DFT results

At the DFT (r2SCAN) level, Li4PdAu3 in Im-3m shows a magnetic moment per atom of 0.00 μ_B/atom. According to r²SCAN+rVV10, tetragonal AgGaAl₂Sb₂Te₂ in P-4m2 has a modulus of rigidity of 23 GPa and an elastic modulus of 59 GPa. According to Boltzmann equation in PET-MAD, on a structure that the potential relaxed and DFT didn't, tetragonal ThAsH in I4₁md (temperature: 300) has a coherence fraction κC/κL at room temperature (MLIP, BTE) of 0.59 %, a four-phonon scattering fraction for heat-carrying phonons at room temperature (BTE, MLIP) of 5.8 %, a cutoff MFP giving half of the total lattice thermal conductivity at room temperature by the BTE with a machine-learned force field of 67.3 nm, a 300 K lattice thermal conductivity (LTC) along a from the Peierls–Boltzmann equation using a machine-learned potential of 13.87 W m⁻¹ K⁻¹, a lattice contribution to the thermal conductivity along b at room temperature (Boltzmann transport, ML interatomic potential) of 13.87 W m⁻¹ K⁻¹ and a MLIP-based BTE lattice thermal conductivity along c at room temperature of 10.70 W m⁻¹ K⁻¹. According to DFT (r2SCAN), cubic LiSr₆Mg₂₃ in Fm-3m has a magnetic moment per atom of 0.00 μ_B/atom. According to rev-vdW-DF2, trigonal Pt₃TeSe₂ in P-3m1 has a cell volume per atom of 21.0 A^3/atom. According to Boltzmann equation in r²SCAN, with As's mass set to 31, trigonal CaMg₂AsP in P3m1 (temperature: 300, mass of: As, mass: 31.0) has an off-diagonal share of the phonon thermal conductivity at room temperature from r2SCAN Boltzmann transport with one atomic species assigned a different mass of 1.56 %, a Γ_4ph/Γ_total of heat-carrying phonons at room temperature (r2SCAN, BTE, mass of one element changed) of 5.5 %, a phonon MFP at 50% κL accumulation at room temperature from the r2SCAN BTE with the atomic mass of one element modified of 29.3 nm, a κph,a (300 K, r2SCAN BTE, modified mass for one atomic species) of 7.35 W m⁻¹ K⁻¹, a κL along b at room temperature (r2SCAN, phonon BTE, modified mass for one element) of 7.35 W m⁻¹ K⁻¹ and a r²SCAN Boltzmann transport lattice thermal conductivity κ_lat along c at room temperature with an artificial mass for one element of 6.65 W m⁻¹ K⁻¹. At the DFT (r2SCAN) level, trigonal SnTa₂MoSe₃S₃ in P3m1 shows a modulus of rigidity of 27 GPa and an elastic modulus of 68 GPa. At the hybrid DFT (HSE06) level, rhombohedral GaSiSe in R-3m shows a computed smallest direct band-gap energy Eg,dir of 1.57 eV. When Ca3(PO4)2 (phase not stated) is measured, the formation enthalpy is -4119 kJ/mol (298 K). At the DFT (r2SCAN) level, γ-TCP shows a formation energy of -3.12 eV/atom. At the r²SCAN+rVV10 level, the (110) surface of CsCuMgTe3 in Cmcm (remark: perhaps lowered by a distortion) shows a surface formation energy of 0.25 J/m2. At the DFT (r2SCAN) level, tetragonal AgZnAuSiTe₄ in I-4 shows a bulk elastic modulus of 52 GPa. According to DFT (r2SCAN), CuAu-ordered InGaP₂ in P-4m2 has a crystallographic density Dx of 4.47 g cm⁻³, a formation energy with respect to competing phases of 29 meV atom⁻¹ and a cohesive energy per atom of 3.43 eV/atom. At the Boltzmann equation in PET-MAD, on a structure that the potential relaxed and DFT didn't level, hexagonal Y₂ScGa₃O₉ in P6₃cm (temperature: 300) shows a coherence fraction κC/κL at room temperature (MLIP, BTE) of 5.28 %, a four-phonon scattering fraction for heat-carrying phonons at room temperature (BTE, MLIP) of 5.5 %, a cutoff MFP giving half of the total lattice thermal conductivity at room temperature by the BTE with a machine-learned force field of 75.6 nm, a 300 K lattice thermal conductivity (LTC) along a from the Peierls–Boltzmann equation using a machine-learned potential of 8.91 W m⁻¹ K⁻¹, a lattice contribution to the thermal conductivity along b at room temperature (Boltzmann transport, ML interatomic potential) of 8.91 W m⁻¹ K⁻¹ and a MLIP-based BTE lattice thermal conductivity along c at room temperature of 13.85 W m⁻¹ K⁻¹. At the hybrid DFT (HSE06) level, orthorhombic MgAl₂As₂S in Cmc2₁ shows a magnetic moment per atom of 0.00 μ_B/atom. According to r²SCAN+rVV10, trigonal NaIn₅Te₆ in P-3m1 has a cell volume per atom of 29.6 A^3/atom. At the r²SCAN+rVV10 level, tetragonal LiLaSnBi in P4/nmm shows a spectral width of the hyperbolic region of 0.00 eV, a C* value in CIELAB colour space of 5, a lightness L* of 68, an a* value of -4, a b* value of -3 and a lowest of the three principal plasma energies of 1.54 eV.